DFT results

We ran r2SCAN on Y3Cu4In7 [No. 12] and found that its absorption of a small sphere in water (400 to 700 nm) is 15 μm²/μm³ and its absorption of a small sphere in water (700 to 1350 nm) is 4.3 μm²/μm³.
We ran r2SCAN on Na2YScO4 [No. 10] and found that its mean Bader charge (Na) is 0.86 e, its mean Bader charge (Y) is 2.14 e, its mean Bader charge (Sc) is 2.06 e and its mean Bader charge (O) is -1.48 e.
When Ba8AgN2 [No. 12] is calculated with r²SCAN+rVV10, the nearest neighbours (Ba–N) is 2.47 Å and the nearest neighbours (Ba–Ag) is 3.29 Å.
When MgRh2Si [No. 123] is calculated with r2SCAN, the resistivity times mean free path along worst axis is 19.1 ×10⁻¹⁶ Ω m².
We ran r2SCAN on Sc8PtAl2 [Immm] and found that its largest spin moment within a sphere is 0.53 μB.
When ZrTaAu [No. 129] is calculated with r2SCAN, the reflectance (450 nm) is 52 %, the reflectance (550 nm) is 49 %, the reflectance (633 nm) is 49 % and the reflectance (650 nm) is 49 %.
We ran r²SCAN+rVV10 shifted to the HSE06 gap on C8H8O4F2 [P-1] and found that its refractive index at long wavelengths is 1.78, its electronic permittivity is 3.17, its refractive index at 589 nm is 1.89, its birefringence at long wavelengths is 0.666, its birefringence at 589 nm is 0.896 and its onset of direct absorption at 1 per μm is 3.32 eV.
When K2Ag2SnSe4 [No. 13] is calculated with r²SCAN+rVV10 shifted to the HSE06 gap, the computed onset above band gap is 0.05 eV, the onset of direct absorption at 10 per μm is 2.65 eV, the direct absorption at 589 nm is 3.9 per μm and the efficiency of an ideal solar cell 0.5 μm thick by direct absorption is 25.1 %.
We ran r2SCAN on Sc5CoCu4 [P4/mmm] and found that its formation energy is -0.28 eV per atom.
We ran r2SCAN on HoTi2Ga4 [I4/mmm] and found that its plasma frequency is 2.73 eV, its rms Fermi velocity is 3.12 ×10⁵ m/s, its resistivity times mean free path is 22.2 ×10⁻¹⁶ Ω m², its lowest plasma frequency is 2.58 eV, its highest plasma frequency is 2.99 eV and its resistivity times mean free path along best axis is 19.7 ×10⁻¹⁶ Ω m².
When NaHg2InS4 [No. 121] is calculated with r²SCAN+rVV10, the electrons per atom (filled shells, Hg 5d) is 10, the band centre from the valence band top (filled shells, Hg 5d) is -6.11 eV, the electrons per atom (filled shells, In 5s) is 0.9, the band centre from the valence band top (filled shells, In 5s) is -6.53 eV, the electrons per atom (filled shells, In 5p) is 1.6 and the electrons per atom (filled shells, S 3p) is 4.9.
When C7H8AgN3O4 [No. 2] is calculated with r²SCAN+rVV10, the field gradient Vzz (Ag) is -19.3 ×10²¹ V/m² and the field gradient's asymmetry (Ag) is 0.43.
When KCdMnCl6 [No. 15] is calculated with HSE06, the sizes of the largest moments within atomic spheres (Mn) is 3.76 μB.
When C14H16N2S2 [No. 14] is calculated with HSE06, the computed band gap is 4.37 eV.
We ran r2SCAN on Sr3Rh3P [No. 12] and found that its states at the Fermi level is 0.47 per eV per atom.
We ran r2SCAN on La6Ge3S14 [P3] and found that its distance to the next valence band is 1.07 eV.
When CsBaPaS4 [I4mm] is calculated with HSE06, the computed least direct gap is 2.59 eV, the computed band gap with spin-orbit coupling is 2.12 eV and the computed least direct gap with spin-orbit coupling is 2.39 eV.
When YMgInAl [No. 47] is calculated with r2SCAN, the shear modulus is 51.7 GPa, the Young's modulus is 122 GPa, the Poisson ratio is 0.18, the density is 4.73 g/cm³, the hydrostatic bulk modulus is 62.5 GPa and the universal anisotropy index is 0.13.
When RbAg2PS4 [No. 121] is calculated with r2SCAN, the computed least direct gap is 2.18 eV.
We ran r2SCAN on BaNb2As2 [No. 139] and found that its electrons per atom (filled shells, Ba 5p) is 6.0, its band centre from the Fermi level (filled shells, Ba 5p) is -13.84 eV, its electrons per atom (filled shells, Nb 4d) is 4.3, its band centre from the Fermi level (filled shells, Nb 4d) is -2.06 eV, its electrons per atom (filled shells, As 4s) is 1.6 and its band centre from the Fermi level (filled shells, As 4s) is -11.02 eV.
When Ba3In2P4 [No. 58] is calculated with r²SCAN+rVV10, the electrons per atom (filled shells, Ba 5p) is 6.0, the band centre from the valence band top (filled shells, Ba 5p) is -13.03 eV, the electrons per atom (filled shells, In 5s) is 1.1, the band centre from the valence band top (filled shells, In 5s) is -5.93 eV, the electrons per atom (filled shells, In 5p) is 1.9 and the electrons per atom (filled shells, P 3p) is 4.4.
When LiSr3BiO6 [No. 15] is calculated with r2SCAN, the energy above hull is 0.0 meV/atom, the cohesive energy is 4.74 eV/atom, the density is 5.85 g/cm³ and the formation energy with spin-orbit coupling is -2.312 eV/atom.
When Nb4GaAlC2 [P-6m2] is calculated with r2SCAN, the formation energy is -0.60 eV per atom.
When Ru3Si [No. 123] is calculated with r2SCAN, the reflectance (450 nm) is 63 %, the reflectance (550 nm) is 56 %, the reflectance (633 nm) is 66 % and the reflectance (650 nm) is 67 %.
We ran r2SCAN on ZrCu2Zn20 [Fd-3m] and found that its states at the Fermi level per eV per atom of its element (Zr 4d) is 1.48, its states at the Fermi level per eV per atom of its element (Cu 3d) is 0.091 and its states at the Fermi level per eV per atom of its element (Zn 3d) is 0.008.
When KCuFe(PO4)2 [P21/c] is calculated with HSE06, the computed band gap is 3.85 eV.
We ran r2SCAN on Y2IrPt3Al4 [No. 115] and found that its field gradient Vzz (Y) is 3.07 ×10²¹ V/m² and its field gradient's asymmetry (Y) is 0.31.
We ran r²SCAN+rVV10 on EuZnSb2 [No. 129] and found that its field gradient Vzz (Eu) is 2.04 ×10²¹ V/m², its field gradient's asymmetry (Eu) is 0.00, its quadrupole coupling size (Eu) is 44.6 MHz, its highest NQR line (Eu) is 13.4 MHz, its field gradient Vzz (Zn) is -1.51 ×10²¹ V/m² and its field gradient's asymmetry (Zn) is 0.00.
When C20H18O2 [No. 2] is calculated with r²SCAN+rVV10, the distance to the next valence band is 0.00 eV.
When Ti6ZnBi2 [P-62m] is calculated with r2SCAN, the largest spin moment within a sphere is 0.29 μB.
When RhSnS3 [P21/m] is calculated with r²SCAN+rVV10, the electrons per atom (filled shells, Rh 4d) is 7.9, the band centre from the Fermi level (filled shells, Rh 4d) is -2.95 eV, the electrons per atom (filled shells, Sn 5s) is 1.5, the band centre from the Fermi level (filled shells, Sn 5s) is -6.97 eV, the electrons per atom (filled shells, Sn 5p) is 1.9 and the electrons per atom (filled shells, S 3p) is 4.4.
We ran r2SCAN on Hf2ZrNi4Bi4 [No. 121] and found that its hole mass (in the ab plane) is 0.43 m_e and its hole mass (along c) is 13 m_e.